Task: estimate the r2SCAN+rVV10 result for the Mössbauer hyperfine parameters of 193Ir in Ir3 Te8 (R-3, rhombohedral).
Answer: isomer shift against Ir metal (Ir) -0.87 mm/s

Q: What does r²SCAN give for the 193Ir Mössbauer spectrum of Ba3IrAu (P21/m)?
A: The isomer shift against Ir metal (Ir) is 2.39 mm/s.

Q: What does r²SCAN give for the 193Ir Mössbauer spectrum of YIrB4 (Cmmm)?
A: The isomer shift against Ir metal (Ir) is -0.06 mm/s.

Task: estimate the r²SCAN result for the Mössbauer hyperfine parameters of 193Ir in Ga3 Ir1 Mg2 (R-3m, rhombohedral).
Answer: isomer shift against Ir metal (Ir) -0.89 mm/s

Q: What does r²SCAN give for the Mössbauer hyperfine parameters of 193Ir in B1 Hf2 Ir6 (Fm-3m, cubic)?
A: The isomer shift against Ir metal (Ir) is 0.13 mm/s.

Q: What does r²SCAN give for the Mössbauer hyperfine parameters of 193Ir in Ir2 Ru1 Y4 (R-3m, rhombohedral)?
A: The isomer shift against Ir metal (Ir) is 2.23 mm/s.

Q: What does r²SCAN give for the Mössbauer hyperfine parameters of 193Ir in Ca2 In1 Ir1 N1 (P4/mmm, tetragonal)?
A: The isomer shift against Ir metal (Ir) is 0.95 mm/s.

Task: estimate the r²SCAN result for the Mössbauer hyperfine parameters of 193Ir in Ir1 Ni1 Rh3 (P-1, triclinic).
Answer: isomer shift against Ir metal (Ir) 0.73 mm/s